First-principles data

Compound & Symmetry & Method & Shortest distance from Te to its first shell of neighbours [Å] & Longest distance from Te to its first shell of neighbours [Å] \\
\hline
BiSbTe₃ & P2/m, monoclinic & PBE+D3(BJ) & 2.991 & 3.212 \\
Ge₂Sb₂Te₅ & Cm, monoclinic & r2SCAN & 2.715 & 3.379 \\
BiVTe₄ & P2/m, monoclinic & PBEsol & 2.657 & 2.704 \\
ordered PbSe₀.₄Te₀.₆ & C2/m, monoclinic & PBEsol & 3.164 & 3.255 \\
SnGe₃SeTe₃ & Cm, monoclinic & PBE & 2.837 & 3.239 \\